First-principles data

one-shot HSE06 on r²SCAN+rVV10 orbitals and geometries gives an isolated slab with 6 metal-atom layers built from bulk P42/nmc HfO2 in the (101) orientation (bare slab with 1 Ca replacing Hf in the second cation layer and 1 oxygen vacancy per 45 Å² in-plane cell, indices in the 3.6 × 3.6 × 5.2 Å basis) (remark: the same calculation in r2SCAN+rVV10 missed its lab check; the doped film is only metastable; the doped film is only metastable with the dopants in the middle) a segregation energy from the film's middle (negative if favorable) of -0.836 eV per Ca.